Computed values

[PBEsol] hydroxylated (101) face of α-cristobalite SiO₂ with 4.9 OH nm⁻² present as single silanols, band of the umbrella of CH3 bonded to Si (2 modes per cell) at the reacting site after the step O-H* + SiMe3Cl → O-SiMe2Cl* + CH4, cell covering 1.6 square nanometres (remark: not checked against measurements; the product may have lower forms): IIR per cell (E ⊥ surface) = 20 km/mol
[PBEsol] otherwise H-covered Si(110), band of the antisymmetric C-H stretch of CH3 bonded to Si (2 modes per cell) at the reacting site after the step SiH3CH3(g) → SiH2CH3* + H* (at two bonded surface atoms (bare Si and bare Si)), 1.3 nm² cell (remark: not checked against measurements; the product may have lower forms; rough, from few k-points): per-cell infrared absorption intensity summed over x and y in the surface plane = 2.3 km/mol